## Mg-Ir-Cu compound Mg4IrCu (P4/mmm)
r²SCAN+SOC results
remark: doubtful: it includes the strain energy of another functional's geometry
formation energy: -0.19 eV/atom

## NiCuS4 (C2/c), sheet, 2 layers
TM results
work function Φ: 5.09 eV

## FeCo8Ni3 (P-31m), (10-10) surface, 7.4 Å film
PBEsol results
work function Φ: 4.52 eV

## Zn2Si2PAs3 (C2), Sn at the Si position (Sn_Si), substituted fraction x = 1/12
HSE06 results
theoretical largest eigenvalue gap in the neighborhood of the Fermi level: 1.802 eV
theoretical gap between the highest occupied and lowest unoccupied levels: 1.802 eV